DFT results

Compound; Symmetry; Functional; Remark; Result
zinc metasilicate ilmenite; -; rigid-ion Morse (force field); without LO-TO splitting; highest zone-center phonon frequency 922 cm-1
GaAl4As5; R3m; PBEsol; doubtful; static dielectric constant 12
NbRb₂O₃F; I4mm, #107; PBEsol; -; formation energy -2.6 eV/atom
MoNbRuCu; P2/m; BEEF-vdW; -; volume 15 Å³/atom